First-principles data

ordered Mg0.2Cd0.8O (space group No. 87) by PBEsol => lowest optical-branch frequency at the BZ center (negative for an imaginary mode) 107.8 cm^-1
Au4AgIn (space group No. 12), +1.6% uniaxial strain along [001] by HSE06 => theoretical VBM–CBM gap 0.00 eV